- methylated amorphous SiO2 as a model for SiOCH, with 2.8 Si–CH3 nm⁻² and 1.4 OH nm⁻², reaction C10H23OSi* + H* → C10H24OSi at a full inhibitor layer of (dimethylamino)dimethyl(octyl)silane (bound by SiMe2(nOct)(NMe2) + H* → SiC10H23* + C2H7N; 0.7 per nm²), 1.45 nm² periodic slab model: optB88-vdW//r2SCAN+rVV10 (remark: r2SCAN+rVV10 missed its lab check on layers' densities and losses; crowded by its periodic images; from a constrained structure, not a true saddle; one patch of a glass that a learned potential made; the products lie above the transition state; the saddle may be that of another motion; the slab may have a lower form) activation energy barrier 5.36 eV
- Si0.5Ge0.5(100)-(2×1):Cl (one Cl per dimer atom), etch step (*Ge)2(*GeCl)SiCl → the surface without it + SiCl2(g) (SiCl2 leaving, with its neighbour's Cl), at the Si that starts bonded to Cl at 2.04, Ge at 2.38, Ge at 2.39 and Ge at 2.46 Å, whose 2.39 Å bond breaks, whose 2.38 Å bond breaks, whose 2.46 Å bond breaks, 1.22 nm² cell: RPBE//r2SCAN+rVV10 (remark: r2SCAN+rVV10 missed its lab check on barriers; for the first to leave a perfect terrace; one random arrangement of the alloy) activation barrier 3.33 eV, reverse barrier from the adsorbed products 0.66 eV, effective activation energy Ea,eff (largest rise from any state to any subsequent state, desorption included) 3.33 eV
- otherwise adsorbate-free Si(001)-(2×1) slab containing rebonded SB steps, reaction CH3* + H* → CH4(g) (recombinative desorption) at two neighbouring rebonded atoms at a step's foot (Si-CH3 and Si-H), 4.73 nm² simulation cell: HSE06-D3(BJ)//r2SCAN+rVV10 (remark: r2SCAN+rVV10 missed its lab check on barriers; a structure isn't fully relaxed; its electronic state is in doubt; the steps were kept buckled, though a level form with spins is lower in some methods) reaction barrier 2.87 eV
- β-Si3N4(0001) with 6.0 NH2 and 6.0 NH per nm², reaction N-H* + SiMe3(NEt2) → N-SiMe3* + HNEt2 (first ligand exchange), 1.50 nm² cell: rev-vdW-DF2//r2SCAN+rVV10 (remark: r2SCAN+rVV10 missed its lab check on barriers; a higher saddle may lie on the way) ΔE‡ (from the adsorbed state) 1.77 eV, ETS relative to separated reactants 1.22 eV